Relaxed structures from a DFT study of an O vacancy near the interface of Al2O3 on As-terminated GaAs(001)

They can include metastable forms and reference structures, such as a clean host or a free molecule. Learned potentials proposed many of the starting structures, and made any amorphous part.

A periodic cell (Al56As56Ga48H4O77, charge +2), relaxed in r2SCAN:
241
Lattice="11.3358 0 0 0 11.3358 0 -0.0883 -0.3394 31.3893" pbc="T T T"
As 10.136 3.991 0.218
As 3.617 3.519 0.27
As 1.164 6.543 0.303
As 7.524 7.322 0.341
As 0.873 0.387 0.401
H 11.302 5.241 0.398
As 10.333 10.001 0.594
As 4.837 10.14 0.753
As 6.545 0.563 0.954
Ga 8.501 5.396 1.57
Ga 11.278 2.462 1.73
Ga 2.714 5.264 1.712
Ga 5.348 2.661 1.761
Ga 0.05 8.05 1.835
Ga 5.877 8.183 1.907
Ga 2.756 11.011 1.918
Ga 8.568 10.909 2.105
As 7.051 3.947 3.027
As 4.228 6.742 3.077
As 1.358 3.858 3.225
As 9.859 6.709 3.205
As 4.123 1.159 3.315
As 9.908 1.165 3.307
As 1.443 9.476 3.279
As 7.133 9.53 3.485
Ga 5.645 5.341 4.527
Ga 8.41 2.585 4.619
Ga 11.278 5.289 4.617
Ga 0.006 10.978 4.649
Ga 2.742 2.54 4.742
Ga 2.867 8.071 4.655
Ga 5.606 11.04 4.696
Ga 8.546 8.073 4.779
As 4.244 3.961 6.032
As 1.398 6.69 6.034
As 1.37 1.059 6.101
As 7.051 1.125 6.053
As 9.851 3.928 6.065
As 7.027 6.686 6.071
As 4.212 9.565 6.062
As 9.942 9.575 6.089
Ga 5.628 2.532 7.468
Ga 11.266 2.482 7.479
Ga 2.813 5.325 7.489
Ga 8.448 5.312 7.51
Ga 0.016 8.135 7.471
Ga 5.639 8.161 7.472
Ga 2.8 10.979 7.503
Ga 8.478 11.007 7.461
As 4.231 1.093 8.87
As 9.874 1.073 8.902
As 1.378 3.893 8.874
As 7.037 3.904 8.912
As 9.893 6.747 8.87
As 4.217 6.761 8.89
As 1.393 9.548 8.899
As 7.061 9.582 8.868
Ga 2.801 2.492 10.303
Ga 8.454 2.488 10.319
Ga 11.288 5.314 10.292
Ga 5.636 5.356 10.305
Ga 2.805 8.161 10.332
Ga 8.474 8.157 10.29
Ga 5.661 11.026 10.289
Ga 11.291 10.957 10.294
As 1.386 1.034 11.672
As 7.075 1.073 11.747
As 4.221 3.946 11.695
As 9.836 3.94 11.718
As 1.378 6.71 11.711
As 7.076 6.742 11.724
As 4.239 9.612 11.684
As 9.857 9.564 11.723
Ga 11.254 2.446 13.016
Ga 5.683 2.579 13.097
Ga 11.242 8.095 13.102
Ga 5.671 8.215 13.074
Ga 2.836 11.015 13.13
Ga 2.793 5.319 13.159
Ga 8.433 5.33 13.234
Ga 8.48 10.979 13.2
As 1.347 3.782 14.424
As 1.377 9.498 14.428
As 9.917 1.098 14.54
As 4.249 1.209 14.462
As 4.275 6.821 14.491
As 9.895 6.729 14.644
As 7.009 9.567 14.6
As 7.021 3.903 14.678
Ga 11.214 5.047 15.901
Ga 2.812 8.19 15.909
Ga 0.148 11.037 15.861
Ga 5.639 11.16 15.892
Ga 2.788 2.512 15.97
Ga 5.473 5.328 16.021
Ga 8.523 2.46 16.082
Ga 8.469 8.2 16.079
As 1.905 6.077 17
As 9.766 9.941 17.111
As 3.678 10.228 17.116
As 1.853 0.651 17.381
As 3.687 4.358 17.43
As 7.047 1.014 17.524
As 10.123 3.602 17.497
As 7.03 6.698 17.506
H 5.986 2.112 17.73
H 1.408 6.312 18.41
Al 8.695 5.227 18.584
Al 9.987 9.835 19.452
Al 4.189 10.282 19.459
O 9.723 6.111 19.703
Al 6.373 7.443 19.722
O 10.87 8.308 19.899
O 5.053 8.776 19.97
O 5.272 0.28 20.106
O 8.145 4.352 20.127
O 8.342 10.144 20.075
O 2.213 7.459 20.223
O 2.536 10.265 20.169
Al 7.222 0.133 20.294
O 5.067 6.317 20.436
Al 1.144 9.028 20.373
O 0.006 10.634 20.383
Al 1.414 0.509 20.548
O 2.681 1.885 20.466
O 5.402 3.225 20.492
O 8.196 1.614 20.563
O 0.197 1.946 20.587
Al 4.398 1.721 20.702
O 0.316 4.606 20.685
O 2.788 4.619 20.74
Al 3.908 7.646 20.703
Al 7.214 3.085 20.792
Al 1.528 5.878 20.77
O 7.724 7.755 20.805
Al 9.852 4.763 20.935
Al 9.592 7.444 20.928
Al 1.472 3.216 20.988
Al 4.516 4.745 21.014
Al 9.938 1.664 21.307
Al 7.88 9.256 21.864
O 9.648 3.275 22.081
O 1.005 8.973 22.143
O 9.624 8.967 22.094
O 7.162 10.937 22.114
O 9.735 6.073 22.17
O 1.348 0.342 22.342
O 3.734 7.977 22.415
Al 11.066 10.273 22.379
O 9.986 0.405 22.524
O 4.544 1.642 22.471
O 1.413 6.299 22.512
O 6.987 3.026 22.58
O 4.744 4.669 22.789
O 1.561 3.314 22.915
Al 2.04 7.9 23.014
Al 5.344 3.027 23.21
O 6.654 8.597 23.186
Al 4.903 9.056 23.291
Al 8.532 3.064 23.437
Al 4.3 0.211 23.55
Al 1.482 1.574 23.558
Al 1.348 4.965 23.683
Al 7.501 0.158 23.775
Al 9.543 5.938 23.882
O 11.143 10.296 24.213
O 8.537 1.554 24.279
O 8.492 4.523 24.379
Al 10.019 0.403 24.512
O 5.901 0.506 24.473
O 2.913 0.948 24.496
O 8.751 7.383 24.455
O 0.047 1.708 24.592
Al 4.591 5.132 24.639
O 11.113 5.318 24.608
O 2.759 5.568 24.62
O 8.638 10.405 24.603
O 2.034 8.449 24.68
Al 6.693 7.705 24.798
O 5.035 3.359 24.877
O 4.882 8.258 24.914
O 6.268 5.957 25.028
Al 9.121 8.873 25.338
Al 0.75 9.492 25.389
Al 7.505 4.917 25.834
Al 3.446 8.943 25.837
Al 5.658 0.199 26.201
Al 2.861 0.475 26.237
O 4.243 10.499 26.178
Al 0.013 1.946 26.345
O 7.558 8.499 26.274
O 10.721 8.715 26.309
Al 10.828 5.089 26.412
Al 2.719 5.981 26.408
O 1.88 10.302 26.404
O 10.291 0.526 26.533
O 4.152 4.99 26.5
O 9.016 5.592 26.631
Al 4.784 3.342 26.68
O 1.732 1.83 26.819
O 4.533 1.49 26.85
O 10.66 3.441 26.951
O 6.585 3.83 26.962
O 1.109 5.599 26.965
O 3.163 7.623 26.988
O 7.089 0.011 27.057
Al 7.723 8.394 28.003
Al 11.127 8.674 28.111
Al 10.332 0.316 28.298
O 3.775 3.123 28.423
Al 8.854 5.626 28.411
O 7.449 6.716 28.519
Al 1.756 2.343 28.564
O 9.421 8.591 28.639
Al 6.839 3.558 28.732
O 10.557 5.478 28.73
O 1.043 7.6 28.706
O 0.2 10.333 28.683
Al 6.987 0.125 28.767
Al 4.472 1.395 28.772
O 11.204 1.771 28.778
Al 2.965 7.685 28.782
O 8.531 3.962 28.914
Al 1.046 5.722 28.889
O 5.168 -0.243 29.038
O 6.267 1.928 29.043
Al 10.578 3.532 28.951
O 2.68 0.864 29.065
O 1.09 3.882 29.121
O 2.911 5.87 29.076
O 8.841 0.012 29.219
O 4.853 7.77 29.306
O 7.133 9.506 29.28
O 5.685 4.84 29.404
O 2.953 9.412 29.384
Al 3.921 4.467 29.621
Al 1.76 10.728 29.557
Al 4.766 9.529 29.748
Al 6.118 6.552 29.752
Al 8.832 9.691 29.991
H 6.847 0.388 30.885

A periodic cell (Al56As56Ga48H4O77, charge +1, net moment 1 μB), relaxed in r2SCAN:
241
Lattice="11.3358 0 0 0 11.3358 0 -0.0883 -0.3394 31.3893" pbc="T T T"
As 9.572 3.421 0.216
As 3.647 3.519 0.273
As 1.167 6.544 0.315
As 7.548 7.305 0.34
As 0.879 0.4 0.412
H 0.098 5.488 0.542
As 10.342 10.011 0.589
As 4.859 10.146 0.756
As 6.572 0.58 0.952
Ga 8.562 5.306 1.481
Ga 11.186 2.495 1.719
Ga 2.733 5.261 1.72
Ga 5.388 2.681 1.77
Ga 0.056 8.069 1.85
Ga 5.903 8.174 1.899
Ga 2.767 11.017 1.912
Ga 8.589 10.927 2.107
As 7.068 3.967 3.05
As 4.25 6.734 3.079
As 1.342 3.852 3.193
As 9.855 6.688 3.163
As 4.136 1.167 3.305
As 1.455 9.486 3.285
As 9.94 1.136 3.351
As 7.147 9.533 3.477
Ga 5.651 5.325 4.533
Ga 8.414 2.568 4.609
Ga 11.282 5.292 4.588
Ga 2.878 8.067 4.641
Ga 2.727 2.536 4.714
Ga 8.553 8.046 4.747
Ga 0.014 10.956 4.675
Ga 5.611 11.037 4.681
As 4.229 3.949 6.03
As 1.401 6.683 6.026
As 1.381 1.054 6.107
As 7.052 1.116 6.053
As 9.86 3.924 6.054
As 7.033 6.682 6.072
As 9.942 9.539 6.09
As 4.22 9.562 6.057
Ga 8.482 10.99 7.441
Ga 5.625 2.523 7.452
Ga 11.271 2.481 7.463
Ga 2.811 5.318 7.477
Ga 8.457 5.303 7.494
Ga 0.022 8.116 7.466
Ga 5.646 8.156 7.459
Ga 2.812 10.973 7.495
As 4.234 1.087 8.876
As 9.876 1.063 8.888
As 1.375 3.889 8.875
As 7.037 3.899 8.903
As 9.898 6.732 8.874
As 4.219 6.758 8.884
As 1.398 9.541 8.896
As 7.066 9.575 8.867
Ga 2.802 2.487 10.291
Ga 8.456 2.477 10.297
Ga 11.289 5.301 10.288
Ga 5.638 5.351 10.288
Ga 8.478 8.148 10.277
Ga 2.809 8.151 10.322
Ga 5.668 11.018 10.277
Ga 11.293 10.952 10.276
As 1.383 1.028 11.668
As 7.077 1.069 11.743
As 4.219 3.947 11.689
As 9.834 3.922 11.715
As 1.375 6.707 11.71
As 7.078 6.736 11.721
As 4.247 9.606 11.685
As 9.859 9.558 11.716
Ga 11.255 2.436 13.012
Ga 5.682 2.576 13.078
Ga 2.791 5.314 13.145
Ga 11.245 8.09 13.089
Ga 5.674 8.204 13.07
Ga 2.844 11.013 13.11
Ga 8.431 5.312 13.212
Ga 8.481 10.969 13.179
As 1.339 3.783 14.421
As 1.382 9.499 14.419
As 9.899 1.091 14.541
As 4.245 1.214 14.453
As 4.271 6.817 14.491
As 9.89 6.714 14.629
As 7.007 9.578 14.605
As 7.014 3.9 14.67
Ga 0.177 11.074 15.817
Ga 5.626 -0.163 15.888
Ga 11.209 5.039 15.897
Ga 2.813 8.19 15.905
Ga 2.784 2.517 15.955
Ga 5.461 5.315 16.011
Ga 8.428 8.144 16.034
Ga 8.512 2.468 16.071
As 1.899 6.073 16.999
As 9.916 9.764 17.088
As 3.677 10.23 17.118
As 1.854 0.655 17.379
As 3.677 4.353 17.427
As 7.049 1.015 17.517
As 10.114 3.594 17.496
As 7.019 6.678 17.51
H 6.021 2.127 17.746
H 1.403 6.295 18.413
Al 8.692 5.217 18.587
Al 9.985 9.845 19.472
Al 4.199 10.294 19.458
O 9.724 6.112 19.69
Al 6.371 7.449 19.719
O 10.876 8.312 19.869
O 5.058 8.783 19.96
O 8.34 10.17 20.026
O 5.28 0.293 20.112
O 8.147 4.359 20.138
O 2.222 7.462 20.203
O 2.544 10.266 20.158
Al 7.223 0.141 20.315
O 5.069 6.326 20.443
Al 1.153 9.028 20.355
O 0.021 10.636 20.356
Al 1.42 0.513 20.535
O 2.688 1.887 20.467
O 5.41 3.238 20.506
O 8.187 1.627 20.58
O 0.199 1.952 20.592
Al 4.406 1.734 20.718
O 0.322 4.615 20.683
O 2.799 4.617 20.731
Al 3.911 7.658 20.7
Al 7.218 3.101 20.825
Al 1.544 5.879 20.761
O 7.723 7.771 20.793
Al 9.857 4.771 20.938
Al 9.593 7.45 20.908
Al 1.478 3.222 20.994
Al 4.522 4.755 21.039
Al 9.939 1.675 21.322
Al 7.875 9.241 21.894
O 9.628 8.976 22.05
O 9.648 3.288 22.091
O 1.003 8.963 22.119
O 7.173 10.927 22.115
O 9.727 6.091 22.156
O 1.358 0.323 22.323
O 3.734 7.996 22.407
Al 11.084 10.275 22.371
O 9.988 0.388 22.5
O 4.556 1.656 22.483
O 1.451 6.299 22.498
O 6.992 3.054 22.61
O 4.741 4.685 22.81
O 1.572 3.315 22.908
Al 2.042 7.907 23.011
Al 5.343 3.044 23.244
O 6.651 8.59 23.192
Al 4.902 9.058 23.303
Al 1.503 1.561 23.535
Al 8.545 3.086 23.468
Al 4.313 0.217 23.566
Al 1.366 4.976 23.683
Al 7.503 0.165 23.781
Al 9.549 5.969 23.874
O 11.135 10.262 24.195
O 8.553 1.55 24.261
O 8.512 4.553 24.4
O 8.755 7.408 24.448
Al 10.024 0.38 24.506
O 5.909 0.523 24.476
O 2.918 0.95 24.489
O 0.063 1.643 24.533
O 11.134 5.387 24.56
O 8.634 10.399 24.592
Al 4.591 5.15 24.686
O 2.746 5.566 24.656
O 2.028 8.458 24.668
Al 6.69 7.708 24.82
O 5.017 3.371 24.902
O 4.873 8.248 24.916
O 6.288 5.961 25.055
Al 9.12 8.88 25.361
Al 0.744 9.492 25.395
Al 3.43 8.949 25.842
Al 7.541 4.937 25.883
O 4.248 10.502 26.144
Al 5.65 0.214 26.209
Al 2.862 0.488 26.243
Al 0.008 1.944 26.273
Al 10.838 5.058 26.344
O 7.556 8.505 26.283
O 10.717 8.732 26.321
O 1.892 10.3 26.39
O 10.304 0.51 26.507
O 4.16 5.018 26.52
Al 2.695 5.969 26.469
Al 4.785 3.36 26.718
O 10.635 3.422 26.687
O 9.068 5.631 26.667
O 4.508 1.489 26.844
O 1.705 1.817 26.821
O 6.59 3.844 26.975
O 1.065 5.595 27.006
O 3.136 7.634 26.99
O 7.083 0.022 27.054
Al 7.722 8.394 28.018
Al 11.121 8.704 28.129
Al 10.31 0.358 28.286
O 3.825 3.152 28.405
Al 8.884 5.62 28.452
O 7.456 6.715 28.517
Al 1.627 2.324 28.57
O 9.415 8.608 28.645
O 1.024 7.614 28.715
O 0.194 10.374 28.676
Al 6.972 0.147 28.767
Al 4.445 1.417 28.781
O 11.138 1.836 28.784
Al 6.825 3.571 28.763
Al 2.947 7.696 28.787
O 8.496 3.988 28.941
O 10.542 5.437 28.938
Al 1.016 5.721 28.943
O 5.144 -0.231 29.026
O 6.25 1.932 29.033
O 2.896 5.873 29.038
O 2.644 0.896 29.067
O 8.826 0.016 29.197
O 1.089 3.873 29.227
O 4.84 7.776 29.308
O 7.117 9.515 29.28
Al 10.547 3.558 29.414
O 5.672 4.863 29.413
O 2.943 9.425 29.386
Al 3.911 4.477 29.619
Al 1.75 10.743 29.58
Al 6.123 6.564 29.759
Al 4.764 9.539 29.752
Al 8.82 9.713 29.997
H 6.867 0.41 30.883

A periodic cell (Al56As56Ga48H4O77, charge +1, net moment 1 μB), relaxed in r2SCAN:
241
Lattice="11.3358 0 0 0 11.3358 0 -0.0883 -0.3394 31.3893" pbc="T T T"
As 9.581 3.422 0.194
As 3.647 3.522 0.28
As 1.161 6.546 0.316
As 7.54 7.293 0.342
As 0.879 0.4 0.407
H 0.091 5.491 0.54
As 10.337 10.015 0.579
As 4.862 10.145 0.756
As 6.572 0.581 0.949
Ga 8.561 5.295 1.472
Ga 11.185 2.495 1.708
Ga 2.726 5.263 1.722
Ga 5.386 2.677 1.772
Ga 0.051 8.067 1.85
Ga 5.901 8.169 1.9
Ga 2.767 11.013 1.909
Ga 8.585 10.927 2.104
As 7.07 3.961 3.05
As 4.247 6.731 3.082
As 1.339 3.847 3.193
As 9.851 6.681 3.162
As 9.941 1.134 3.346
As 4.135 1.161 3.306
As 1.452 9.484 3.283
As 7.148 9.528 3.476
Ga 5.651 5.32 4.532
Ga 8.415 2.561 4.609
Ga 11.279 5.287 4.588
Ga 2.875 8.063 4.641
Ga 2.725 2.53 4.713
Ga 8.551 8.039 4.746
Ga 0.013 10.953 4.673
Ga 5.611 11.03 4.681
As 4.231 3.942 6.03
As 1.401 6.676 6.028
As 1.382 1.047 6.108
As 7.053 1.108 6.055
As 9.86 3.917 6.056
As 7.033 6.674 6.074
As 9.944 9.532 6.089
As 4.22 9.554 6.059
Ga 8.484 10.981 7.442
Ga 5.626 2.514 7.454
Ga 11.272 2.472 7.466
Ga 2.812 5.31 7.477
Ga 8.456 5.295 7.497
Ga 0.023 8.109 7.467
Ga 5.646 8.147 7.461
Ga 2.812 10.965 7.497
As 4.237 1.077 8.878
As 9.878 1.052 8.892
As 1.379 3.879 8.877
As 7.038 3.888 8.908
As 4.221 6.747 8.888
As 9.899 6.722 8.877
As 1.401 9.531 8.9
As 7.07 9.564 8.869
Ga 2.805 2.476 10.295
Ga 8.457 2.466 10.3
Ga 5.638 5.339 10.295
Ga 11.291 5.29 10.29
Ga 2.812 8.139 10.326
Ga 8.48 8.136 10.281
Ga 11.296 10.941 10.282
Ga 5.672 11.006 10.278
As 1.389 1.017 11.674
As 7.08 1.056 11.747
As 4.221 3.934 11.699
As 9.837 3.91 11.718
As 1.378 6.692 11.714
As 7.081 6.723 11.728
As 9.863 9.544 11.723
As 4.254 9.593 11.688
Ga 11.26 2.425 13.015
Ga 5.685 2.561 13.085
Ga 11.25 8.074 13.096
Ga 5.679 8.191 13.078
Ga 2.853 11.001 13.112
Ga 2.789 5.3 13.155
Ga 8.435 5.297 13.218
Ga 8.484 10.954 13.184
As 1.336 3.768 14.435
As 1.394 9.482 14.42
As 9.905 1.078 14.541
As 4.25 1.197 14.463
As 4.274 6.801 14.497
As 9.898 6.694 14.639
As 7.015 9.561 14.615
As 7.02 3.883 14.676
Ga 0.187 11.059 15.811
Ga 11.208 5.019 15.924
Ga 2.818 8.172 15.914
Ga 5.631 11.154 15.898
Ga 2.793 2.506 15.964
Ga 5.46 5.294 16.013
Ga 8.435 8.12 16.044
Ga 8.52 2.449 16.075
As 1.905 6.054 17.013
As 9.95 9.732 17.084
As 3.68 10.213 17.13
As 1.854 0.635 17.384
As 3.683 4.333 17.435
As 7.071 0.991 17.521
As 10.102 3.574 17.523
As 7.019 6.658 17.508
H 6.05 2.104 17.769
H 1.42 6.278 18.433
Al 8.664 5.188 18.615
Al 10.043 9.876 19.457
Al 4.25 10.308 19.46
O 9.717 6.112 19.678
Al 6.357 7.433 19.707
O 10.878 8.341 19.945
O 5.078 8.792 19.974
O 8.411 10.189 20.044
O 5.325 0.319 20.09
O 8.151 4.356 20.198
O 2.231 7.504 20.209
O 2.602 10.299 20.191
Al 7.273 0.158 20.3
O 2.737 1.965 20.328
O 5.07 6.326 20.406
Al 1.187 9.062 20.391
O 0.088 10.656 20.394
Al 1.51 0.549 20.508
O 5.45 3.271 20.522
O 8.231 1.64 20.602
O 0.34 4.625 20.649
Al 4.446 1.795 20.671
O 0.279 1.939 20.706
O 2.829 4.661 20.747
Al 1.558 5.905 20.746
Al 3.93 7.651 20.71
O 7.708 7.781 20.782
Al 7.217 3.1 20.913
Al 9.874 4.77 20.941
Al 9.562 7.434 20.893
Al 1.543 3.268 20.967
Al 4.565 4.776 21.153
Al 9.976 1.676 21.346
Al 7.822 9.226 21.901
O 9.662 3.289 22.108
O 9.566 8.914 22.115
O 7.221 10.94 22.116
O 9.717 6.091 22.151
O 1.021 9.023 22.162
O 1.874 0.493 22.329
O 4.46 1.544 22.425
O 3.728 8.009 22.409
Al 10.909 10.09 22.411
O 10.11 0.36 22.494
O 1.396 6.351 22.473
O 6.973 2.893 22.696
O 4.772 4.89 22.838
O 1.56 3.407 22.897
Al 2.051 7.91 23.032
Al 3.523 0.11 23.091
O 6.602 8.652 23.197
Al 4.843 9.127 23.311
Al 8.564 3.086 23.49
Al 1.505 1.735 23.571
Al 5.516 2.331 23.595
Al 1.343 5.047 23.674
Al 7.591 0.184 23.77
Al 9.523 5.982 23.872
O 11.207 10.291 24.19
O 8.675 1.542 24.252
O 8.49 4.564 24.394
O 8.734 7.424 24.441
Al 10.096 0.388 24.546
O 6.071 0.807 24.453
O 2.861 1.027 24.523
O 0.074 1.699 24.541
Al 4.6 5.098 24.573
O 11.112 5.424 24.562
O 2.717 5.62 24.628
O 8.69 10.396 24.592
O 2.032 8.471 24.685
Al 6.635 7.731 24.824
O 4.969 3.331 24.89
O 4.859 8.324 24.918
O 6.276 5.995 25.082
Al 9.096 8.866 25.389
Al 0.76 9.498 25.422
Al 7.52 4.973 25.878
Al 3.435 9 25.867
Al 5.653 0.295 26.119
O 4.274 10.556 26.099
Al 2.889 0.518 26.238
Al 0.031 1.98 26.303
Al 10.839 5.093 26.35
O 7.537 8.517 26.29
O 10.715 8.748 26.321
Al 2.704 6.004 26.413
O 1.927 10.308 26.402
O 10.351 0.517 26.496
O 4.138 5.018 26.47
Al 4.757 3.386 26.704
O 10.637 3.454 26.693
O 9.061 5.655 26.659
O 4.511 1.52 26.845
O 1.727 1.845 26.825
O 7.057 0.034 27.006
O 6.576 3.855 26.957
O 1.08 5.623 26.995
O 3.15 7.655 26.991
Al 7.71 8.393 28.025
Al 11.118 8.707 28.137
Al 10.333 0.37 28.28
O 3.777 3.155 28.416
Al 8.883 5.626 28.443
O 7.454 6.717 28.522
Al 1.692 2.361 28.569
O 9.41 8.615 28.64
Al 6.964 0.151 28.72
Al 6.823 3.579 28.741
O 1.028 7.626 28.715
O 0.2 10.378 28.673
Al 4.453 1.419 28.773
O 11.165 1.852 28.755
Al 2.958 7.702 28.785
O 8.493 3.995 28.927
O 10.548 5.447 28.911
Al 1.027 5.736 28.927
O 5.149 -0.224 29.026
O 6.249 1.94 29.014
O 2.657 0.896 29.066
O 2.902 5.89 29.064
O 8.828 0.031 29.155
O 1.097 3.892 29.224
O 4.853 7.786 29.305
O 7.12 9.534 29.271
Al 10.566 3.565 29.387
O 5.662 4.86 29.399
O 2.951 9.431 29.386
Al 3.903 4.485 29.628
Al 1.759 10.75 29.576
Al 6.119 6.559 29.758
Al 4.771 9.547 29.751
Al 8.823 9.74 29.978
H 6.872 0.41 30.882

A periodic cell (Al56As56Ga48H4O77), relaxed in r2SCAN:
241
Lattice="11.3358 0 0 0 11.3358 0 -0.0883 -0.3394 31.3893" pbc="T T T"
As 9.629 3.477 0.046
As 3.641 3.532 0.268
As 1.124 6.54 0.268
As 7.547 7.316 0.309
As 0.873 0.403 0.375
H 0.056 5.484 0.504
As 10.326 10.022 0.55
As 4.857 10.156 0.736
As 6.566 0.592 0.924
Ga 8.581 5.288 1.401
Ga 11.162 2.523 1.624
Ga 2.702 5.276 1.694
Ga 5.381 2.683 1.76
Ga 0.039 8.072 1.816
Ga 5.899 8.182 1.876
Ga 2.757 11.022 1.886
Ga 8.579 10.941 2.081
As 7.075 3.978 3.007
As 4.238 6.743 3.05
As 9.842 6.683 3.127
As 1.317 3.854 3.156
As 4.125 1.169 3.287
As 9.939 1.165 3.296
As 1.442 9.489 3.254
As 7.145 9.54 3.453
Ga 5.65 5.333 4.501
Ga 8.413 2.576 4.581
Ga 11.272 5.298 4.566
Ga 2.869 8.075 4.621
Ga 0.004 10.976 4.638
Ga 2.712 2.547 4.688
Ga 8.548 8.046 4.723
Ga 5.606 11.041 4.667
As 7.052 1.123 6.031
As 9.854 3.929 6.036
As 4.226 3.955 6.002
As 1.396 6.687 6.005
As 4.214 9.564 6.042
As 1.373 1.059 6.085
As 7.027 6.686 6.051
As 9.938 9.551 6.06
Ga 5.621 2.528 7.437
Ga 0.017 8.128 7.447
Ga 8.479 10.994 7.433
Ga 11.266 2.483 7.455
Ga 2.809 5.322 7.463
Ga 8.451 5.307 7.484
Ga 5.642 8.158 7.452
Ga 2.805 10.978 7.484
As 4.234 1.089 8.861
As 9.873 1.065 8.884
As 1.376 3.89 8.862
As 7.035 3.899 8.892
As 9.895 6.742 8.855
As 4.217 6.756 8.877
As 1.394 9.543 8.884
As 7.064 9.577 8.859
Ga 2.802 2.484 10.289
Ga 8.453 2.482 10.304
Ga 5.639 5.348 10.292
Ga 11.289 5.309 10.276
Ga 2.805 8.151 10.321
Ga 8.481 8.151 10.28
Ga 11.291 10.949 10.283
Ga 5.663 11.019 10.28
As 1.384 1.03 11.668
As 7.08 1.063 11.745
As 4.221 3.938 11.691
As 9.834 3.941 11.705
As 1.375 6.701 11.708
As 7.08 6.736 11.721
As 4.237 9.607 11.682
As 9.861 9.554 11.726
Ga 11.245 2.444 13.004
Ga 5.682 2.566 13.093
Ga 11.249 8.077 13.106
Ga 5.679 8.215 13.071
Ga 2.828 11.001 13.13
Ga 2.792 5.305 13.155
Ga 8.443 5.327 13.236
Ga 8.485 10.973 13.206
As 1.347 3.764 14.43
As 1.37 9.488 14.445
As 9.945 1.087 14.534
As 4.255 1.189 14.47
As 4.284 6.805 14.488
As 7.032 9.535 14.612
As 7.029 3.886 14.677
As 9.896 6.722 14.669
Ga 11.217 5.028 15.909
Ga 2.817 8.166 15.9
Ga 0.109 10.973 15.893
Ga 5.656 11.132 15.89
Ga 2.79 2.488 15.977
Ga 5.48 5.307 16.018
Ga 8.53 2.429 16.077
Ga 8.528 8.22 16.13
As 1.912 6.056 17.006
As 9.58 10.143 17.142
As 3.689 10.194 17.117
As 1.85 0.608 17.384
As 3.695 4.335 17.43
As 7.032 1.022 17.536
As 10.114 3.583 17.51
As 7.034 6.681 17.514
H 5.937 2.108 17.714
H 1.432 6.293 18.425
Al 8.683 5.204 18.597
Al 10.042 9.842 19.412
Al 4.245 10.252 19.446
O 9.727 6.112 19.69
Al 6.381 7.387 19.738
O 10.891 8.323 19.953
O 5.074 8.736 19.983
O 5.309 0.265 20.07
O 8.404 10.131 20.107
Al 7.281 0.142 20.247
O 8.165 4.349 20.169
O 2.242 7.48 20.233
O 2.598 10.272 20.183
O 2.735 1.96 20.291
O 5.467 3.219 20.44
Al 1.187 9.049 20.395
O 0.078 10.639 20.418
Al 1.508 0.536 20.47
O 8.271 1.614 20.547
O 5.101 6.277 20.506
Al 4.444 1.752 20.608
O 0.353 4.613 20.634
O 0.286 1.931 20.667
Al 3.941 7.606 20.736
Al 7.24 3.062 20.826
O 2.838 4.656 20.777
Al 1.556 5.893 20.76
O 7.725 7.746 20.813
Al 1.545 3.25 20.95
Al 9.884 4.763 20.927
Al 9.577 7.428 20.917
Al 4.58 4.683 21.121
Al 9.988 1.666 21.304
Al 7.847 9.265 21.853
O 9.687 3.278 22.075
O 9.583 8.914 22.139
O 7.21 10.972 22.095
O 9.75 6.068 22.166
O 1.032 9.022 22.17
O 1.864 0.505 22.311
O 4.437 1.571 22.369
O 3.737 7.973 22.434
Al 10.922 10.111 22.383
O 10.132 0.392 22.497
O 1.373 6.341 22.491
O 7.001 2.887 22.605
O 4.812 4.492 22.84
O 1.538 3.401 22.891
Al 2.048 7.903 23.034
Al 3.534 0.154 23.074
O 6.599 8.67 23.162
Al 4.846 9.155 23.286
Al 5.433 2.563 23.449
Al 8.559 3.081 23.428
Al 1.463 1.73 23.564
Al 7.539 0.24 23.742
Al 1.322 5.027 23.683
Al 9.527 5.96 23.887
O 8.662 1.568 24.241
O 11.209 10.325 24.181
O 6.025 0.897 24.388
O 8.463 4.547 24.352
O 8.723 7.416 24.417
Al 10.074 0.415 24.518
O 2.836 1.048 24.505
O 0.045 1.762 24.577
Al 4.593 5.044 24.57
O 11.101 5.367 24.618
O 2.763 5.607 24.571
O 8.665 10.43 24.558
O 2.024 8.46 24.691
Al 6.631 7.741 24.772
O 4.976 3.315 24.947
O 4.864 8.35 24.899
O 6.239 5.986 24.994
Al 9.084 8.889 25.326
Al 0.757 9.513 25.403
Al 7.479 4.958 25.818
Al 3.445 9.029 25.845
Al 5.641 0.364 26.041
O 4.273 10.594 26.056
Al 2.884 0.54 26.215
O 7.528 8.531 26.242
O 10.703 8.752 26.288
Al 0.012 1.992 26.351
Al 2.733 6.04 26.36
O 1.927 10.324 26.385
O 10.328 0.528 26.49
O 4.14 5.034 26.472
Al 10.829 5.124 26.451
O 9.001 5.647 26.588
Al 4.745 3.396 26.725
O 1.731 1.872 26.81
O 4.492 1.536 26.853
O 10.637 3.469 26.921
O 1.137 5.627 26.945
O 7.027 0.071 26.96
O 6.563 3.881 26.954
O 3.179 7.676 26.971
Al 7.694 8.418 27.972
Al 11.108 8.689 28.103
Al 10.338 0.332 28.264
O 3.761 3.166 28.427
Al 8.845 5.674 28.369
O 7.422 6.746 28.475
Al 1.732 2.372 28.558
O 9.396 8.607 28.606
O 0.199 10.349 28.65
Al 6.96 0.16 28.674
O 11.21 1.787 28.726
Al 6.828 3.596 28.725
O 10.557 5.52 28.66
O 1.042 7.631 28.674
Al 4.457 1.42 28.76
Al 2.97 7.713 28.763
O 8.502 4.036 28.862
Al 1.051 5.749 28.887
O 5.157 -0.212 29.019
O 6.253 1.958 28.993
O 8.82 0.019 29.123
O 2.667 0.894 29.053
Al 10.548 3.549 29.071
O 1.071 3.909 29.133
O 2.914 5.907 29.077
O 7.105 9.541 29.227
O 4.851 7.8 29.289
O 5.67 4.873 29.395
O 2.955 9.44 29.364
Al 1.755 10.751 29.549
Al 3.912 4.502 29.635
Al 6.117 6.581 29.737
Al 4.773 9.559 29.734
Al 8.802 9.725 29.955
H 6.865 0.42 30.858
